First-principles data

[DFT (r2SCAN)] Rb₄AuI₃ (No. 65), at 6 GPa: V/N = 37 Å^3/atom
[DFT (PBEsol)] CdMg₄S₄Se (No. 119), -4.5% (110) biaxial strain: lowest ω_opt(Γ) (< 0 if imaginary) = 47.20 cm^-1, direction-averaged optical dielectric constant = 4.694, n_∞ (orientational average) = 2.166